DFT results

Compound & Space group & Case & Method & Remark & Result \\
\hline
amorphous SiO₂ with an orthorhombic Hf₀.₅Zr₀.₅O₂(100) overlayer & - & Zr atom (bonded to 7 O at 2.09 to 2.64 Å and 1 H at 2.15 Å; bonded to the added H; 3.6 Å into the orthorhombic Hf0.5Zr0.5O2 from the interface) at interstitial H (charge -1; 4.1 Å into the orthorhombic Hf0.5Zr0.5O2 from the interface) in a stack & HSE06 ΔSCF & atoms' shifts narrowly missed their lab check; one small model of the interface; the alloy is an ordered stand-in & Zr 3d binding energy shift with respect to the same atom without the defect -0.18 eV \\
monoclinic ZrO₂ & P2₁/c, #14 & Sb substitutional on Zr, charge +1, atom: Zr with 7 O at 2.04 to 2.26 Å, 3.9 Å from the defect & HSE06 ΔSCF on r2SCAN geometries & such values missed their lab check, which had only other elements & Zr 3d XPS chemical shift relative to the defect-free host 0.35 eV \\
ordered Hf₀.₅Zr₀.₅O₂ & Pc, #7 & vacancy on the Hf sublattice, polar orthorhombic phase, Hf and Zr in alternate (001) planes, charge -4, atom: Zr with 7 O at 1.96 to 2.43 Å, 3.6 Å from the defect & HSE06 ΔSCF on r2SCAN geometries & such values missed their lab check, which had only other elements & Zr 3d XPS chemical shift relative to the defect-free host -0.87 eV \\
amorphous Al₂O₃ with an amorphous ZrO₂ overlayer & - & Zr atom (bonded to 6 O at 1.98 to 2.23 Å; 2.8 Å from the defect's centre; 1.1 Å into the amorphous ZrO2 from the interface) at interstitial H (charge +1; at the interface) in a stack & HSE06 ΔSCF & atoms' shifts narrowly missed their lab check; one small model of the interface & Zr 3d binding energy shift with respect to the same atom without the defect 0.49 eV \\